Computed values

Crystal, Case, Theory, Remark, Result
"AsH3 adsorbed on Si0.5Ge0.5(100) with OH on the Si and H on the Ge of each dimer, on alternate sides of the row", "coverage 0.82 per nm², intact", ωB97M-V//r2SCAN+rVV10, not checked against measurements; one random arrangement of the alloy, adsorption energy (negative if bound) -0.30 eV
a-InGaZnO4 (cooling rate 270 K/ps), "O atom (bonded to 1 In, 1 Ga and 1 Zn; to 2 In, 1 Ga and 1 Zn without the defect; 3.98 Å from the defect) at an O vacancy holding one H (charge -1; as H on metal; the missing O was bonded to 2 In and 1 Zn; nearest metals In at 1.9 Å, In at 2.0 Å, In at 2.6 Å, Ga at 3.2 Å and Ga at 3.3 Å)", r²SCAN, "such values missed their lab check; a learned potential made the glass; metals trap two of the electrons, and in HSE06 such forms are almost never as stable as charge +1; includes a lasting rearrangement of the glass", oxygen-17 quadrupolar coupling C_Q 2.60 MHz; electric-field-gradient (EFG) asymmetry η 0.75
OH-terminated α-quartz SiO2(0001) (9.7 geminal silanols/nm²), "etch step (*O)2Si(OH)2 + HF(g) → (*O)SiF(OH)2 + *OH (HF breaking the Si-O back bond, with a neighbouring group of the surface as the proton's relay), 1.44 nm² cell", r2SCAN+rVV10, -, equilibrium length of the newly formed Si-F bond in the optimized product structure 1.59 angstrom; length of the new O-H bond in the product (shorter of two) 0.96 Å; length of the new O-H bond in the product (longer of two) 0.96 Å
"Si(111), with one H on each top Si atom", "etch step (*Si)GeI3 + I2(g) → *SiI + GeI4(g) (I2 breaking the last Ge-Si back bond), 1.15 nm² cell", r2SCAN+rVV10, -, "zero-point energy correction to the reaction energy, from separated reactants to separated products 0.01 eV"